First-principles data

According to rev-vdW-DF2 on r2SCAN+rVV10 geometries, lone nickel adatom on suspended monolayer 1H-WS2 with one oxygen dopant replacing an S atom of the upper face (remark: not checked against measurements) has a penetration barrier from above, relative to the landing site of 4.06 eV and a permeation barrier through the sheet from the lower side, relative to the adsorption site where the atom lands of 4.55 eV.